When V2O3 (Pnma) (on the lattice of Ti2O3) is calculated with TPSS, the net magnetization is 0.74 Bohr magnetons per atom.
When Al₂NP (#156) (biaxially strained by +2% in the (0001) plane) is calculated with B3LYP, the calculated electronic band gap is 1.09 eV.
When NaLiNb₂O₆ (#146) is calculated with DFT (PBEsol), the volume per atom is 11.4 Å³ per atom.
We ran r²SCAN+rVV10 on a 2D slab of Sn₃Se₅S (under an in-plane biaxial strain of +2%) (remark: doubtful) and found that its EA is 5.28 eV.
We ran DFT (PBE) on SrCaHf₂O₆ (#123) and found that its min. optical phonon freq. at Γ (imag. as negative) is -131.4 cm-1.
When In₂GaAsSb₂ (#44) (biaxially strained by +3.6% in the (010) plane) is calculated with PET-OMat-S (machine-learned potential), the volume per atom is 33.6 Å³ per atom.
We ran DFT (PBE) on SbAl₂NP₂ (#119) and found that its formation enthalpy is -0.22 eV atom⁻¹.
We ran DFT (PBE) on Sr₂HfTiO₆ (#87) and found that its a-axis length is 5.670 Å, its length of lattice vector c is 8.121 Å, its ρ is 6.329 g/cm³, its avg. NN distance r_NN is 2.123 Å, its smallest first-neighbour distance of hafnium is 2.077 Å and its maximum first-shell Hf–neighbour separation r_max is 2.078 Å.